DFT results

* Ga2AsS (P4/mmm), (110) surface: r²SCAN surface energy 0.31 J/m2
* (023) LaLuSe3 surface (Cmcm): r2SCAN+rVV10 surface energy 0.82 J/m2
* K3Bi2 (C2/c): r2SCAN+rVV10 formation energy -0.47 eV/atom
* ReOs (Pmma), spin-unpolarized: r²SCAN volume 14.3 Å³/atom
* Sc2PS (R-3m): r²SCAN calculated band gap 0.00 eV
* Li2CaO2 (P-3m1): r²SCAN formation energy -2.45 eV/atom
* AgCdInS3 (Cm): an optimally tuned hybrid (PBE-based) tuned share of exact exchange at short range 28.1 %, spread of the Wannier function that it's tuned on 2.25 Å²
* (10-14) W6Fe7 surface (R-3m): r²SCAN work function 4.36 eV